LAK on r²SCAN geometries gives an O atom (bonded to 3 In and 1 Ga; 2.77 Å from the defect) at interstitial H (charge +1; as a hydroxyl; nearest metals Ga at 2.3 Å, Ga at 2.6 Å, In at 2.8 Å, In at 3.1 Å and In at 3.1 Å) in amorphous InGaZnO₄ generated with a cooling rate of 3 K/ps (remark: such values missed their lab check; a learned potential made the glass) a quadrupole coupling C_Q of ¹⁷O of -2.09 MHz.